- Cd4STe4Zn in No. 160, -0.5% biaxial strain in the (11-20) plane: SCAN+rVV10 calculated band gap 0.57 eV
- CsF2K in No. 166, on the lattice of RbKF2: CAM-B3LYP calculated band gap 11.16 eV
- rhombohedral Sb2Te3, -0.8% uniaxial strain along [1-100]: HSE06+D3(BJ) calculated band gap 0.15 eV [lab value: unstrained Sb2Te3 (R-3m): band gap 0.3 eV (300 K)]
- CN2Na2 in No. 12: hybrid DFT (HSE06) calculated band gap 4.23 eV
- BiO6SbSr2 in No. 148: GW (G0W0@PBEsol) calculated band gap 3.48 eV
- Cu2ZnGeS3Te in Cm: r2SCAN0 calculated band gap 2.19 eV
- BaCaZn in P4/nmm: r2SCAN+SOC calculated band gap 0.00 eV
- CdO in R3m, +2% uniaxial strain along [0001], other dimensions held: B3LYP+SOC calculated band gap 1.33 eV [lab value: unstrained CdO (Fm-3m): optical gap 2.5 eV]
- 2H-Se2V: SCAN calculated band gap 0.26 eV
- La2CuAuZn4Sn2 in Amm2: HISS calculated band gap 0.00 eV
- Li4HgN2 in R-3m: hybrid DFT (HSE06) calculated band gap 1.16 eV
- GeO4Zn2 in No. 122: hybrid DFT (HSE06) calculated band gap 3.89 eV [lab value: GeO4Zn2 (R-3): band gap 4.68 eV]
- CsCuF6Fr2 in No. 225: hybrid DFT (HSE06) calculated band gap 4.02 eV
- GeHfTi in No. 139: PBEsol+DMFT calculated band gap 0.00 eV
- Al3AsBi3In in No. 160: PBEsol+D3(BJ) calculated band gap 0.00 eV
- GaHf2Pb3 in No. 115, at 3 GPa: rSCAN calculated band gap 0.00 eV